DFT results

Formula; Theory; Remark; Result
zinc-blende BN(110) on top of Y2O3(110); r²SCAN+rVV10; -; "ideal work of separation (W_sep) 1.88 J m⁻²; shortest nearest-neighbor distance across the interface 1.47 Å; interface dipole 3.14 eV"
cubic TaN(100)/GaSb(100) Schottky contact; r²SCAN+rVV10 with HSE06 band edges; this method failed a lab check: a barrier's change between two metals on one substrate; "Ec − EF at the interface 0.626 eV; EF − Ev at the interface -0.0116 eV"
Ge(110)/Ta interface; r2SCAN; -; interfacial energy 0.945 J m⁻²
Pm-3n Nb3Te(100) on Pnma Sb2S3(100); r²SCAN+rVV10 with HSE06 band edges; this method failed a lab check: a barrier's change between two metals on one substrate; "Ec − EF at the interface 0.602 eV; EF − Ev at the interface 1.18 eV"